First-principles data

crystal & space group & theory & result \\
\hline
ZnIn2Se4 & I-4 & r²SCAN & energy of formation -0.76 eV per atom \\
monoclinic Co$_2$MnFe$_2$HfO$_8$ & C2/m & r2SCAN+U & volume 11.5 Å³ per atom \\